First-principles data

1. WPt2Ge3 (Pmc21, #26): r²SCAN cell length a 3.627 Å, lattice parameter b 9.375 Å, c 5.626 Å, density 13.75 g/cc, ⟨dNN⟩ 2.504 Å, shortest interatomic distance d_min 2.469 Å
2. Al3B2P4As (Cm, #8): GGA-PBEsol aggregate shear-wave velocity VS 4.657 km s⁻¹, Debye temperature from elastic constants 599.9 K
3. InAuNiSn (P3m1, #156), neutral tin-site vacancy (V_Sn) (site 2 of 3), calculated in a cell of 36 atoms: r²SCAN mean outward displacement of first-shell atoms from the defect site 0.070 Å, displacement d_max of the most displaced host atom 0.145 Å
4. NiAs-type baria, barium-site tungsten (W_Ba), sublattice concentration 1/18: r2SCAN+D3(BJ) (remark: doubtful: the moment doesn't fit the electron count, so bands are partly filled on this k-mesh) total magnetization of the cell 2.75 μB, maximum spin magnetic moment on a single atom 1.246 μB